crystal  case  functional  remark  quadrupole coupling C_Q of ¹⁷O [MHz]
amorphous InGaZnO₄ cooled from the melt at 270 K/ps  O atom (bonded to 1 In, 1 Ga and 1 Zn; 2.70 Å from the defect) at interstitial H (charge -1; as H on metal; nearest metals Zn at 1.7 Å, In at 1.8 Å, Zn at 2.9 Å, Ga at 3.2 Å and In at 3.4 Å)  LAK on r²SCAN geometries  such values missed their lab check; a learned potential made the glass; usually not the lowest form at this charge; includes a lasting rearrangement of the glass  5.56